{"compound": "wurtzite gallium(III) nitride", "space_group": "P6_3mc", "system": "lithium-for-gallium substitution next to an arsenic-for-nitrogen substitution (Li_Ga–As_N), charge +1, spin 1/2, about C1 symmetry, nucleus: Ga with 4 N at 1.90 to 1.97 Å, 3.22 Å from the atom with the most spin", "method": "r2SCAN on HSE06 geometries", "remark": "a lower, rearranged state exists; the isotropic part lacks core polarization; in a test radical the isotropic part was over 25% off the all-electron value", "isotropic ⁶⁹Ga hyperfine coupling a [MHz]": -25.4, "axial ⁶⁹Ga hyperfine coupling b (A∥ = a + 2b) [MHz]": -0.71}
{"compound": "monoclinic gallium(III) oxide", "system": "nitrogen-for-oxygen substitution next to a lithium-for-gallium substitution (N_O–Li_Ga), charge 0, spin 1/2, on the O site with 3 Ga at a mean 1.91 Å and the Ga site with 6 O at a mean 2.00 Å, about C1 symmetry, nucleus: Ga with 4 O at 1.80 to 1.96 Å, 2.78 Å from the atom with the most spin", "method": "PBEsol on HSE06 geometries", "remark": "the isotropic part lacks core polarization", "isotropic ⁶⁹Ga hyperfine coupling a [MHz]": -10.3, "axial ⁶⁹Ga hyperfine coupling b (A∥ = a + 2b) [MHz]": 1.27}
{"compound": "zinc-blende gallium(III) arsenide", "system": "zirconium-for-gallium substitution (Zr_Ga), charge 0, spin 1/2, about D2 symmetry, nucleus: Ga with 4 As at 2.45 Å, 8.03 Å from the atom with the most spin, mean of 4 alike", "method": "PBEsol on HSE06 geometries", "remark": "the isotropic part lacks core polarization", "isotropic ⁶⁹Ga hyperfine coupling a [MHz]": 6.95, "axial ⁶⁹Ga hyperfine coupling b (A∥ = a + 2b) [MHz]": 0.21}